[r2SCAN meta-GGA] cubic potassium hexahydridosilicate in Fm3̄m: electrons per atom (filled shells, K 3p) = 6.0, band centre from the valence band top (filled shells, K 3p) = -13.17 eV, electrons per atom (filled shells, Si 3p) = 2.8, band centre from the valence band top (filled shells, Si 3p) = -3.83 eV, electrons per atom (filled shells, H 1s) = 1.3, band centre from the valence band top (filled shells, H 1s) = -2.39 eV
[r2SCAN meta-GGA] Fr2AlTe3O12 in R-3m: electrons per atom (filled shells, O 2p) = 5.0, band centre from the Fermi level (filled shells, O 2p) = -2.43 eV
[r2SCAN meta-GGA] Pd₅Pt₆Ga in Immm: electrons per atom (filled shells, Pd 4d) = 9.2, band centre from the Fermi level (filled shells, Pd 4d) = -2.82 eV, electrons per atom (filled shells, Pt 5d) = 9.0, band centre from the Fermi level (filled shells, Pt 5d) = -3.15 eV, electrons per atom (filled shells, Ga 4s) = 1.1, band centre from the Fermi level (filled shells, Ga 4s) = -7.57 eV
[r2SCAN meta-GGA] ZrAl2Ge2 in Cmcm: electrons per atom (filled shells, Ge 4p) = 2.8, band centre from the Fermi level (filled shells, Ge 4p) = -3.32 eV
[r2SCAN meta-GGA] HfZr2Ni2Pd2P4 in Pm: electrons per atom (filled shells, Hf 5d) = 3.1, band centre from the Fermi level (filled shells, Hf 5d) = -3.61 eV, electrons per atom (filled shells, Zr 4d) = 3.1, band centre from the Fermi level (filled shells, Zr 4d) = -3.26 eV, electrons per atom (filled shells, Ni 3d) = 8.9, band centre from the Fermi level (filled shells, Ni 3d) = -2.65 eV
[r2SCAN meta-GGA] Ti₂PtAuAl₂ in P6̄m2: electrons per atom (filled shells, Ti 3d) = 2.9, band centre from the Fermi level (filled shells, Ti 3d) = -1.92 eV, electrons per atom (filled shells, Pt 5d) = 9.0, band centre from the Fermi level (filled shells, Pt 5d) = -4.20 eV, electrons per atom (filled shells, Au 5d) = 9.5, band centre from the Fermi level (filled shells, Au 5d) = -5.92 eV
[r2SCAN+U] La₂CuPdO₆ in P2₁/c: electrons per atom (filled shells, Pd 4d) = 7.9, band centre from the valence band top (filled shells, Pd 4d) = -3.55 eV, electrons per atom (filled shells, O 2p) = 4.9, band centre from the valence band top (filled shells, O 2p) = -2.44 eV
[r2SCAN meta-GGA] Sc2Ni9Al in P4/mmm: electrons per atom (filled shells, Sc 3d) = 2.1, band centre from the Fermi level (filled shells, Sc 3d) = -2.55 eV, electrons per atom (filled shells, Ni 3d) = 8.9, band centre from the Fermi level (filled shells, Ni 3d) = -1.94 eV, electrons per atom (filled shells, Al 3p) = 2.5, band centre from the Fermi level (filled shells, Al 3p) = -4.26 eV
[r2SCAN meta-GGA] Y₂ZnGa₂ in P4/mbm: electrons per atom (filled shells, Y 4d) = 2.2, band centre from the Fermi level (filled shells, Y 4d) = -1.72 eV, electrons per atom (filled shells, Zn 3d) = 9.9, band centre from the Fermi level (filled shells, Zn 3d) = -7.13 eV, electrons per atom (filled shells, Ga 4s) = 1.2, band centre from the Fermi level (filled shells, Ga 4s) = -6.37 eV
[r2SCAN meta-GGA] CaNi₄Sn₁₂ in Im3̄: electrons per atom (filled shells, Ni 3d) = 8.9, band centre from the Fermi level (filled shells, Ni 3d) = -2.08 eV, electrons per atom (filled shells, Sn 5s) = 1.6, band centre from the Fermi level (filled shells, Sn 5s) = -7.03 eV, electrons per atom (filled shells, Sn 5p) = 2.6, band centre from the Fermi level (filled shells, Sn 5p) = -2.94 eV
[r2SCAN meta-GGA] K₃Ca(PO₄)₂ in C2/m: electrons per atom (filled shells, K 3p) = 6.0, band centre from the valence band top (filled shells, K 3p) = -11.30 eV, electrons per atom (filled shells, P 3p) = 1.0, band centre from the valence band top (filled shells, P 3p) = -4.50 eV, electrons per atom (filled shells, O 2p) = 5.1, band centre from the valence band top (filled shells, O 2p) = -2.29 eV
[r2SCAN meta-GGA] CaAu₄Zn₉ in I4/mcm: electrons per atom (filled shells, Au 5d) = 9.8, band centre from the Fermi level (filled shells, Au 5d) = -5.09 eV, electrons per atom (filled shells, Zn 3d) = 10, band centre from the Fermi level (filled shells, Zn 3d) = -7.65 eV
[r2SCAN meta-GGA] Sc₃CoIr₂ in Cmmm: electrons per atom (filled shells, Sc 3d) = 1.9, band centre from the Fermi level (filled shells, Sc 3d) = -2.44 eV, electrons per atom (filled shells, Co 3d) = 7.9, band centre from the Fermi level (filled shells, Co 3d) = -1.74 eV, electrons per atom (filled shells, Ir 5d) = 8.1, band centre from the Fermi level (filled shells, Ir 5d) = -2.95 eV
[r2SCAN+U] Ba₄NiFe₃O₁₂ in R3̄m: electrons per atom (filled shells, Ba 5p) = 5.9, band centre from the Fermi level (filled shells, Ba 5p) = -11.01 eV, electrons per atom (filled shells, Ni 3d) = 8.0, band centre from the Fermi level (filled shells, Ni 3d) = -4.47 eV, electrons per atom (filled shells, Fe 3d) = 5.6, band centre from the Fermi level (filled shells, Fe 3d) = -6.22 eV
[r2SCAN meta-GGA] Sr₂Pd₃Ge₅ in Ibam: electrons per atom (filled shells, Pd 4d) = 9.3, band centre from the Fermi level (filled shells, Pd 4d) = -3.61 eV, electrons per atom (filled shells, Ge 4s) = 1.5, band centre from the Fermi level (filled shells, Ge 4s) = -8.53 eV, electrons per atom (filled shells, Ge 4p) = 2.9, band centre from the Fermi level (filled shells, Ge 4p) = -3.12 eV
[r2SCAN+rVV10] C₅H₇N₃OS₂ in P1̄: electrons per atom (filled shells, C 2p) = 2.6, band centre from the valence band top (filled shells, C 2p) = -5.76 eV, electrons per atom (filled shells, H 1s) = 0.6, band centre from the valence band top (filled shells, H 1s) = -5.98 eV, electrons per atom (filled shells, O 2p) = 4.6, band centre from the valence band top (filled shells, O 2p) = -3.91 eV
[r2SCAN meta-GGA] La3AuIn3Ge2 in P-62m: electrons per atom (filled shells, Ge 4p) = 2.8, band centre from the Fermi level (filled shells, Ge 4p) = -2.44 eV
[r2SCAN meta-GGA] CdBeS₂ in I4̄2d: electrons per atom (filled shells, Cd 4d) = 10, band centre from the valence band top (filled shells, Cd 4d) = -7.60 eV, electrons per atom (filled shells, S 3p) = 4.8, band centre from the valence band top (filled shells, S 3p) = -2.29 eV
[r2SCAN meta-GGA] IrPdGe₂ in Pmc2₁: electrons per atom (filled shells, Ge 4p) = 2.6, band centre from the Fermi level (filled shells, Ge 4p) = -4.13 eV
[r2SCAN meta-GGA] Ti₂VRu in P4/mmm: electrons per atom (filled shells, Ti 3d) = 2.9, band centre from the Fermi level (filled shells, Ti 3d) = -2.08 eV, electrons per atom (filled shells, V 3d) = 3.9, band centre from the Fermi level (filled shells, V 3d) = -1.71 eV, electrons per atom (filled shells, Ru 4d) = 7.4, band centre from the Fermi level (filled shells, Ru 4d) = -2.92 eV
[r2SCAN meta-GGA] TlGeF₅ in C2/c: electrons per atom (filled shells, Tl 6s) = 1.9, band centre from the valence band top (filled shells, Tl 6s) = -1.19 eV, electrons per atom (filled shells, Tl 6p) = 0.4, band centre from the valence band top (filled shells, Tl 6p) = -3.32 eV, electrons per atom (filled shells, Ge 4s) = 0.5, band centre from the valence band top (filled shells, Ge 4s) = -8.09 eV
[r2SCAN meta-GGA] TiTaMn₂ in P4/mmm: electrons per atom (filled shells, Ti 3d) = 2.9, band centre from the Fermi level (filled shells, Ti 3d) = -1.74 eV, electrons per atom (filled shells, Ta 5d) = 4.1, band centre from the Fermi level (filled shells, Ta 5d) = -2.46 eV, electrons per atom (filled shells, Mn 3d) = 6.0, band centre from the Fermi level (filled shells, Mn 3d) = -1.54 eV
[r2SCAN+rVV10] Ca₄Sb₃ in Pbam: electrons per atom (filled shells, Sb 5s) = 1.8, band centre from the valence band top (filled shells, Sb 5s) = -8.54 eV, electrons per atom (filled shells, Sb 5p) = 4.8, band centre from the valence band top (filled shells, Sb 5p) = -1.72 eV
[r2SCAN+rVV10] C₁₅H₁₀N₂O₂S in Cc: electrons per atom (filled shells, N 2p) = 3.6, band centre from the valence band top (filled shells, N 2p) = -4.71 eV, electrons per atom (filled shells, S 3p) = 3.8, band centre from the valence band top (filled shells, S 3p) = -3.40 eV